| Crystal | Space group | System | Theory | Remark | Result | observed |
|---|---|---|---|---|---|---|
| reaction Ir(EtCp)(cod)(g) + 81/2 O3(g) → Ir(s) + 15 CO2(g) + 81/2 O2(g) + 21/2 H2O(g) | - | cod: 1,5-cyclooctadiene | ωB97M-V with measured sublimation enthalpies | this method missed its lab check | 298 K reaction enthalpy -163.79 eV | - |
| amorphous In-Ga-Zn oxide (In:Ga:Zn = 10:1:1) | - | O atom (bonded to 3 In; to 3 In and 1 Zn without the defect; 3.06 Å from the defect) at interstitial H (charge +1; as a hydroxyl; nearest metals In at 2.6 Å, In at 2.6 Å, In at 3.0 Å, In at 3.1 Å and In at 3.2 Å) | LAK on r²SCAN geometries | such values missed their lab check; a learned potential made the glass; includes a lasting rearrangement of the glass | ¹⁷O quadrupole coupling constant (C_Q) 2.65 MHz | - |
| MoOCl3(g) + 3/2 H2O(g) → Mo(s) + 5/4 O2(g) + 3 HCl(g) | - | - | rev-vdW-DF2 | this method missed its lab check, putting depositions too far uphill | reaction energy without zero-point or thermal corrections 6.48 eV; reaction free energy ΔG(T = 200 °C, p_i = 1 bar for each gas) 5.32 eV; reaction free energy ΔG(T = 300 °C, p_i = 1 bar for each gas) 5.14 eV; reaction free energy ΔG(T = 400 °C, p_i = 1 bar for each gas) 4.95 eV | - |
| the (22-41)[1-100] symmetric tilt grain boundary in hcp Zr | - | - | DFT-r2SCAN | not checked against measurements; r2SCAN puts another bulk phase lower; may depend on the cell's size; the boundary is a wide layer | separation energy 3.04 J/m² | - |
| melt-quenched amorphous InGaZnO4 (quench rate 270 K/ps) | - | Zn atom (bonded to 4 O; 3.96 Å from the defect) at interstitial H (charge +1; as a hydroxyl; nearest metals Zn at 2.5 Å, Ga at 2.6 Å, In at 2.6 Å, Zn at 2.9 Å and In at 3.1 Å) | DFT-r2SCAN | not checked against measurements; a learned potential made the glass; without the cell's charged background, about 0.2 eV higher per unit of positive charge; with the core hole its sign may differ | initial-state Zn 1s core-level binding energy shift relative to the Zn average in the defect-free film 0.02 eV; Zn 1s binding energy shift in the initial-state approximation, relative to the same atom without the defect 0.01 eV | - |
| H2S on GaN(0001) where each top Ga atom carries either NH2 (three in four) or NH3 (one in four) | - | adsorbed as the whole molecule, 0.95 per square nanometre | RPA+rSE@PBEsol//r²SCAN+rVV10 | not checked against measurements; the slab has an unscreened polarization field | energy of adsorption, negative when adsorption is favorable -0.22 eV | - |
| a-Si3N4 (NH2 areal density = 4.3 nm⁻², NH areal density = 4.3 nm⁻²) | - | etch step (*N)3Si(NH2) + HF(g) + HF(g) → (*N)2SiF(NH2) + *NH + HF(g) (HF breaking the Si-N back bond, with a second HF as the proton's relay), reacting Si initially has N nearest neighbors at 1.72, 1.75, 1.77 and 1.77 Å and loses its bond to the one at 1.77 Å, 1.16 nm² cell | RPBE//r²SCAN+rVV10 | not checked against measurements; its edge-sharing tetrahedra may be unusually reactive; one patch of a glass that a learned potential made; one site of one small amorphous model; the surface is metastable, as it has a lower form | ΔE_rxn with reactants and products at infinite separation -0.61 eV | - |
| the reaction CH2C(C)OH* → CHC(C)OH* + H* on Rh(211) | - | - | r²SCAN+rVV10//rev-vdW-DF2 | the same calculation in rev-vdW-DF2 missed its lab check; the slab's lower magnetic state isn't used | E_a from the adsorbed reactant 0.23 eV | - |
| amorphous Ga-Zn oxide (Ga:Zn = 5:1) | - | O atom (bonded to 3 Ga; 2.78 Å from the defect) (the higher in shift of 2 such) at an O vacancy holding one H (charge +1; as H on metal; the missing O was bonded to 2 Ga and 1 Zn; nearest metals Ga at 1.9 Å, Ga at 2.0 Å, Ga at 3.2 Å, Ga at 3.3 Å and Zn at 3.5 Å) | DFT-r2SCAN | not checked against measurements; a learned potential made the glass; without the cell's charged background, about 0.2 eV higher per unit of positive charge; with the core hole its sign may differ | initial-state O 1s core-level binding energy shift relative to the O average in the defect-free film 0.33 eV; O 1s binding energy shift in the initial-state approximation, relative to the same atom without the defect 0.13 eV | - |
| normal-density SiO2 continuous random network generated by bond switching | - | one NH3 molecule, bottleneck geometry for a single cell: centre to nearest atom of the empty glass 2.23 Å, ring composition 7 Si and 7 O, shortest guest–glass separation H···O 1.87 Å | transition-state theory on r²SCAN+rVV10 | not checked against measurements; the glass is a bond-switching model; may hold only below about 10^1 Pa; a lower path may be missing; uncertain by an order of magnitude or more; a real film may be far more permeable | log10 permeability coefficient (mol m⁻¹ s⁻¹ Pa⁻¹) for that cell at 25 °C, dilute gas -23.7 | - |
| NiSi2(331) slab | Fm-3m, no. 225 | outer planes as cut: Si/Ni/Si/Si at depths of 0.0/0.3/0.6/1.2 Å | optB88-vdW//rev-vdW-DF2 | not checked against measurements | workfunction 4.91 eV | NiSi2 (Fm-3m): work function = 5.03 eV |
| Al3Pt2 | P-3m1, no. 164 | platinum antisite on the aluminum site, crystallographic orbit of multiplicity 2, site-symmetry group 3m. | DFT-r2SCAN | - | relaxation volume V_rel calculated with a supercell of 135 lattice sites 2.8 Å^3; Bader charge on the Pt antisite -1.13 e | - |
| CHCHCC surface species on C54-TiSi2(131) with Si and Ti in the outermost layer (axis lengths a < b < c) | - | - | rev-vdW-DF2 | this method missed its lab check | formation energy relative to CH4(g) and H2(g) 4.35 eV | - |
| (3 NH2 + 1 NH3) per 4 top Al atoms on AlN(0001) | - | reaction N-H* + Mo(NtBu)2(NMe2)2 → N-Mo(NtBu)2(NMe2)* + HNMe2 (Mo(NtBu)2(NMe2)2 = bis(tert-butylimido)bis(dimethylamido)molybdenum), supercell area of 1.00 nm² | HSE06-D3(BJ)//r²SCAN+rVV10 | not checked against measurements; the gaseous product is hardly bound there; the polar slab has an unscreened field | ΔE_r for forming the adsorbed products from the non-interacting reactants 0.24 eV | - |
| isolated Ti adatom on Ta(110) | - | without surface reaction | DFT-PBEsol | the same calculation in r2SCAN+rVV10 missed its lab check | single-atom adsorption strength relative to the gas-phase atom (higher = more strongly bound) 5.33 eV | - |
| isolated neutral Ca–Ni atom pair | - | lowest state found, referenced to the free atoms | scalar-relativistic MP2 | not checked against measurements | pair interaction energy at an interatomic distance of 0.2 Å 10464.4 eV; pair interaction energy at an interatomic distance of 0.25 Å 6436.7 eV; pair interaction energy at an interatomic distance of 0.3 Å 4126.9 eV; pair interaction energy at an interatomic distance of 0.35 Å 2773.4 eV; pair interaction energy at an interatomic distance of 0.4 Å 1952.6 eV; pair interaction energy at an interatomic distance of 0.45 Å 1426.4 eV | - |